According to sX-LDA, emplectite BiCuS2 (-2.4% strain along [001], no Poisson relaxation) has a computed smallest direct gap of 1.412 eV. In experiments on unstrained BiCuS2 (Pnma), the band gap is 1.65 eV.
According to PET-OMat-S (machine-learned potential), AsGa2In2P3 [R3m, #160] has an energy of formation of -0.27 eV per atom.
According to PET-OMAD-S (machine-learned potential), NO2SrV [Ima2, #46] (remark: without LO-TO splitting) has a top optical phonon of 941 cm⁻¹.
According to LC-ωPBE, Ru2SiZr [Fm-3m, #225] (at 6 GPa) has a computed band gap of 5.23 eV.
At the r2SCAN level, LaRhSi2 [R-3m, #166] shows a volume of 19.4 Å³ per atom.
At the PET-OMat-S (machine-learned potential) level, Co3Cr2MoPt3Ta3 [P-1, #2] shows a shear modulus (Hill average) of 106.2 GPa, a Young's modulus (Hill average) of 273.5 GPa, a highest zone-centre vibration of the computed cell of 255.3 cm⁻¹, an energy of mixing from TaMoCoPt and TaCrCoPt in the Pmmm structure of 8.612 meV/atom, a Poisson's ratio (Hill average) of 0.287 and a longitudinal speed of sound in a polycrystal of 4.920 km/s.
According to HLE17, HgS3Se3Zn5 [P3m1, #156] has a hole mass (harmonic mean over directions) of 0.523 m_e.
According to MACE-MPA-0 (machine-learned potential), Hf3N6Ti2Zr [P-6m2, #187] has a bulk modulus of 255 GPa.
At the rVV10 level, Cd2ICl3 [Cm] (remark: without LO-TO splitting) shows a top optical phonon of 214 cm⁻¹.
At the PBEsol level, Cl6LiRbSn [P312, #149] ((0001)-plane biaxial strain: +1.6%, cell clamped out of plane) shows a lowest optical phonon at the zone centre (negative if imaginary) of 42.54 cm⁻¹.
According to PBEsol, N6NbTa3Ti2 [R3, #146] (in the unit cell of Ti2NbMo3N6) has a resistivity at 300 K of 15.3 μΩ cm.
According to PBEsol, RuB [I41md] has a resistivity times mean free path, ρλ (in the basal plane) of 9.447 10⁻¹⁶ Ω m² and a resistivity times mean free path, ρλ (along c) of 9.884 10⁻¹⁶ Ω m².